* non-crystalline In–Ga–Zn oxide with [In]:[Ga]:[Zn] = 5:1:6, O atom (neighbours Ga at 1.86 Å (which has 3 O), Zn at 1.96 Å (4 O), Zn at 2.02 Å (5 O), Zn at 2.03 Å (5 O); 2.9 Å from the defect) at an O vacancy (charge 0; the missing O was bonded to 1 In, 1 Ga and 2 Zn; nearest metals Ga at 1.4 Å, Zn at 1.6 Å, Zn at 1.7 Å, In at 2.7 Å and Zn at 3.3 Å), 1 eV smearing, energy calibration from the experimental ZnO peak position: r2SCAN with half a core hole (remark: not checked against measurements; a learned potential made the glass) O K-edge XANES peak cross-section (only peak) 1.48 Mb
* low-density amorphous structure of InGaZnO<sub>4</sub> at 4.75 grams per cubic centimetre, O atom (neighbours Ga at 1.83 Å (which has 4 O), Zn at 2.00 Å (4 O), In at 2.06 Å (5 O)), melt-quench model no. 7, without defects, 1 eV smearing, energy calibration from the experimental ZnO peak position: r2SCAN with a full core hole (remark: not checked against measurements; a learned potential made the glass) O K-edge XANES peak height (absolute cross section, peak 1 of 4) 1.20 Mb, O K-edge XANES peak height (absolute cross section, 2nd of 4 peaks) 0.74 Mb, photoabsorption cross-section σ at the 3rd of 4 O K-edge peaks 0.39 Mb, O K-edge XAS intensity at the top of peak 4 of 4 (as a cross section) 0.45 Mb
* amorphous Ga-Zn oxide (Ga:Zn = 1:5), O atom (neighbours Ga at 1.91 Å (which has 4 O), Zn at 1.97 Å (4 O), Zn at 2.03 Å (4 O), Zn at 2.03 Å (4 O)), defect-free, quenched sample 1, 1 eV broadening, energy scale calibrated to ZnO's measured peak: r2SCAN with a full core hole (remark: not checked against measurements; a learned potential made the glass) O K-edge XANES peak height (absolute cross section, peak 1 of 3) 1.38 Mb, O K-edge XANES peak height (absolute cross section, 2nd of 3 peaks) 1.24 Mb, photoabsorption cross-section σ at the 3rd of 3 O K-edge peaks 0.34 Mb
* non-crystalline In–Ga–Zn oxide with [In]:[Ga]:[Zn] = 3:2:1, O atom (neighbours Ga at 1.86 Å (which has 4 O), Ga at 1.93 Å (5 O), In at 2.28 Å (6 O), In at 2.37 Å (6 O)), melt-quench model no. 8, without defects, 1 eV smearing, energy calibration from the experimental ZnO peak position: LAK with a full core hole on r2SCAN geometries (remark: not checked against measurements; a learned potential made the glass) O K-edge XANES peak height (absolute cross section, peak 1 of 2) 1.31 Mb, O K-edge XANES peak height (absolute cross section, 2nd of 2 peaks) 0.86 Mb
* non-crystalline In–Ga–Zn oxide with [In]:[Ga]:[Zn] = 2:3:1, O atom (neighbours Ga at 1.96 Å (which has 5 O), In at 2.05 Å (5 O), In at 2.09 Å (6 O)), melt-quench model no. 2, without defects, 1 eV smearing, energy calibration from the experimental ZnO peak position: r2SCAN with a full core hole (remark: not checked against measurements; a learned potential made the glass) O K-edge XANES peak height (absolute cross section, peak 1 of 4) 0.82 Mb, O K-edge XANES peak height (absolute cross section, 2nd of 4 peaks) 0.90 Mb, photoabsorption cross-section σ at the 3rd of 4 O K-edge peaks 0.80 Mb, O K-edge XAS intensity at the top of peak 4 of 4 (as a cross section) 0.40 Mb
* In-Zn-O in the amorphous phase (In:Zn at. ratio 1:5), O atom (neighbours Zn at 2.02 Å (which has 4 O), Zn at 2.04 Å (5 O), Zn at 2.05 Å (4 O), In at 2.20 Å (6 O), Zn at 2.28 Å (5 O)), melt-quench model no. 5, without defects, 1 eV smearing, energy calibration from the experimental ZnO peak position: r2SCAN with a full core hole (remark: not checked against measurements; a learned potential made the glass) O K-edge XANES peak height (absolute cross section, peak 1 of 2) 1.06 Mb, O K-edge XANES peak height (absolute cross section, 2nd of 2 peaks) 1.18 Mb
* In-Ga-O in the amorphous phase (In:Ga at. ratio 2:1), O atom (neighbours Ga at 1.82 Å (which has 4 O), In at 2.17 Å (6 O), Ga at 2.23 Å (6 O), In at 2.28 Å (6 O)), sample from quench run 5, no defects, structurally rearranged to lower energy, line broadening of 1 eV, absolute energy scale set by the measured peak of ZnO: r2SCAN with a full core hole (remark: not checked against measurements; a learned potential made the glass) O K-edge XANES peak height (absolute cross section, peak 1 of 3) 1.25 Mb, O K-edge XANES peak height (absolute cross section, 2nd of 3 peaks) 0.77 Mb, photoabsorption cross-section σ at the 3rd of 3 O K-edge peaks 0.81 Mb
* Ga-Zn-O in the amorphous phase (Ga:Zn at. ratio 1:2), O atom (neighbours Zn at 1.91 Å (which has 4 O), Zn at 1.91 Å (4 O), Zn at 1.95 Å (4 O)), melt-quench model no. 4, without defects, 1 eV smearing, energy calibration from the experimental ZnO peak position: r2SCAN with half a core hole (remark: not checked against measurements; a learned potential made the glass) O K-edge XANES peak height (absolute cross section, peak 1 of 3) 1.26 Mb, O K-edge XANES peak height (absolute cross section, 2nd of 3 peaks) 0.60 Mb, photoabsorption cross-section σ at the 3rd of 3 O K-edge peaks 0.49 Mb
* In-Ga-O in the amorphous phase (In:Ga at. ratio 3:1), O atom (neighbours Ga at 1.85 Å (which has 5 O), In at 2.05 Å (5 O), In at 2.12 Å (5 O); 2.39 Å from the defect) at an O vacancy (charge +2; the missing O was bonded to 3 In and 1 Ga; nearest metals In at 2.2 Å, Ga at 2.2 Å, In at 2.3 Å, In at 2.5 Å and In at 3.3 Å), 1 eV smearing, energy calibration from the experimental ZnO peak position: LAK with a full core hole on r2SCAN geometries (remark: not checked against measurements; a learned potential made the glass; the structure isn't a minimum in HSE06) O K-edge XANES peak height (absolute cross section, peak 1 of 5) 0.83 Mb, O K-edge XANES peak height (absolute cross section, 2nd of 5 peaks) 0.65 Mb, photoabsorption cross-section σ at the 3rd of 5 O K-edge peaks 0.58 Mb, O K-edge XAS intensity at the top of peak 4 of 5 (as a cross section) 0.56 Mb, O K-edge XAS intensity at the top of peak 5 of 5 (as a cross section) 0.56 Mb
* In-Ga-O in the amorphous phase (In:Ga at. ratio 1:1), O atom (neighbours Ga at 1.83 Å (which has 4 O), In at 2.08 Å (5 O), In at 2.22 Å (6 O)), melt-quench model no. 5, without defects, 1 eV smearing, energy calibration from the experimental ZnO peak position: LAK with a full core hole on r2SCAN geometries (remark: not checked against measurements; a learned potential made the glass) O K-edge XANES peak height (absolute cross section, peak 1 of 4) 0.98 Mb, O K-edge XANES peak height (absolute cross section, 2nd of 4 peaks) 0.67 Mb, photoabsorption cross-section σ at the 3rd of 4 O K-edge peaks 0.70 Mb, O K-edge XAS intensity at the top of peak 4 of 4 (as a cross section) 0.57 Mb
* In-Zn-O in the amorphous phase (In:Zn at. ratio 1:2), O atom (of a hydroxyl; neighbours Zn at 2.02 Å (which has 4 O), In at 2.15 Å (6 O), In at 2.26 Å (6 O); H at 1.003 Å; 1.0 Å from the defect) at interstitial H (charge +1; as a hydroxyl; nearest metals Zn at 2.2 Å, Zn at 2.5 Å, In at 2.6 Å, In at 2.6 Å and In at 2.8 Å), 1 eV smearing, energy calibration from the experimental ZnO peak position: r2SCAN with a full core hole (remark: not checked against measurements; a learned potential made the glass) O K-edge XANES peak height (absolute cross section, peak 1 of 2) 0.70 Mb, O K-edge XANES peak height (absolute cross section, 2nd of 2 peaks) 1.51 Mb
* amorphous In-Ga-Zn oxide (In:Ga:Zn = 10:1:1), O atom (neighbours In at 2.07 Å (which has 5 O), In at 2.12 Å (6 O), In at 2.14 Å (6 O)), defect-free, quenched sample 7, 1 eV broadening, energy scale calibrated to ZnO's measured peak: LAK with a full core hole on r2SCAN geometries (remark: not checked against measurements; a learned potential made the glass) O K-edge XANES peak height (absolute cross section, peak 1 of 5) 0.90 Mb, O K-edge XANES peak height (absolute cross section, 2nd of 5 peaks) 0.75 Mb, photoabsorption cross-section σ at the 3rd of 5 O K-edge peaks 0.63 Mb, O K-edge XAS intensity at the top of peak 4 of 5 (as a cross section) 0.41 Mb, O K-edge XAS intensity at the top of peak 5 of 5 (as a cross section) 0.41 Mb
* Ga-Zn-O in the amorphous phase (Ga:Zn at. ratio 5:1), O atom (neighbours Ga at 1.88 Å (which has 4 O), Ga at 1.89 Å (4 O), Ga at 1.91 Å (4 O)), melt-quench model no. 5, without defects, 1 eV smearing, energy calibration from the experimental ZnO peak position: r2SCAN with half a core hole (remark: not checked against measurements; a learned potential made the glass) O K-edge XANES peak height (absolute cross section, peak 1 of 3) 1.46 Mb, O K-edge XANES peak height (absolute cross section, 2nd of 3 peaks) 1.23 Mb, photoabsorption cross-section σ at the 3rd of 3 O K-edge peaks 0.40 Mb
* non-crystalline In–Ga–Zn oxide with [In]:[Ga]:[Zn] = 4:1:1, O atom (neighbours In at 2.17 Å (which has 6 O), In at 2.19 Å (6 O), In at 2.35 Å (6 O), In at 2.40 Å (5 O); 3.86 Å from the defect) at an O vacancy (charge 0; the missing O was bonded to 4 In; nearest metals In at 1.8 Å, In at 2.0 Å, In at 2.4 Å, In at 2.7 Å and In at 3.6 Å), 1 eV smearing, energy calibration from the experimental ZnO peak position: r2SCAN with half a core hole (remark: not checked against measurements; a learned potential made the glass; it may ionize in a larger cell) O K-edge XANES peak height (absolute cross section, peak 1 of 2) 1.12 Mb, O K-edge XANES peak height (absolute cross section, 2nd of 2 peaks) 1.15 Mb
* non-crystalline In–Ga–Zn oxide with [In]:[Ga]:[Zn] = 1:3:2, O atom (neighbours Ga at 1.83 Å (which has 4 O), Zn at 1.95 Å (4 O), Zn at 1.95 Å (4 O)), melt-quench model no. 5, without defects, 1 eV smearing, energy calibration from the experimental ZnO peak position: LAK with a full core hole on r2SCAN geometries (remark: not checked against measurements; a learned potential made the glass) O K-edge XANES peak height (absolute cross section, peak 1 of 3) 0.97 Mb, O K-edge XANES peak height (absolute cross section, 2nd of 3 peaks) 0.93 Mb, photoabsorption cross-section σ at the 3rd of 3 O K-edge peaks 0.48 Mb
* non-crystalline In–Ga–Zn oxide with [In]:[Ga]:[Zn] = 2:1:3, O atom (neighbours Ga at 1.87 Å (which has 4 O), Zn at 2.03 Å (4 O), In at 2.06 Å (3 O), Zn at 2.17 Å (4 O); 3.27 Å from the defect) at an O vacancy (charge +2; the missing O was bonded to 2 In and 2 Zn; nearest metals In at 2.4 Å, In at 2.4 Å, Zn at 2.6 Å, Zn at 3.4 Å and Zn at 3.5 Å), 1 eV smearing, energy calibration from the experimental ZnO peak position: r2SCAN with a full core hole (remark: not checked against measurements; a learned potential made the glass) O K-edge XANES peak height (absolute cross section, peak 1 of 4) 0.37 Mb, O K-edge XANES peak height (absolute cross section, 2nd of 4 peaks) 0.79 Mb, photoabsorption cross-section σ at the 3rd of 4 O K-edge peaks 1.00 Mb, O K-edge XAS intensity at the top of peak 4 of 4 (as a cross section) 0.73 Mb
* Ga-Zn-O in the amorphous phase (Ga:Zn at. ratio 2:1), O atom (neighbours Ga at 1.85 Å (which has 4 O), Zn at 1.94 Å (4 O), Zn at 2.09 Å (4 O), Zn at 2.14 Å (2 O); 2.93 Å from the defect) at an O vacancy (charge 0; the missing O was bonded to 1 Ga and 2 Zn; nearest metals Zn at 1.3 Å, Ga at 1.8 Å, Zn at 2.8 Å, Ga at 3.0 Å and Zn at 3.1 Å), 1 eV smearing, energy calibration from the experimental ZnO peak position: r2SCAN with a full core hole (remark: not checked against measurements; a learned potential made the glass; includes a lasting rearrangement of the glass) O K-edge XANES peak height (absolute cross section, peak 1 of 3) 0.76 Mb, O K-edge XANES peak height (absolute cross section, 2nd of 3 peaks) 1.09 Mb, photoabsorption cross-section σ at the 3rd of 3 O K-edge peaks 0.38 Mb
* amorphous In-Ga-Zn oxide (In:Ga:Zn = 2:1:2), O atom (of a hydroxyl; neighbours In at 2.10 Å (which has 5 O), In at 2.20 Å (6 O); H at 1.008 Å; 1.01 Å from the defect) at interstitial H (charge +1; as a hydroxyl; nearest metals Zn at 2.5 Å, In at 2.6 Å, In at 2.7 Å, Zn at 2.9 Å and In at 3.1 Å), 1 eV broadening, energy scale calibrated to ZnO's measured peak: LAK with a full core hole on r2SCAN geometries (remark: not checked against measurements; a learned potential made the glass) O K-edge XANES peak height (absolute cross section, peak 1 of 2) 0.74 Mb, O K-edge XANES peak height (absolute cross section, 2nd of 2 peaks) 1.11 Mb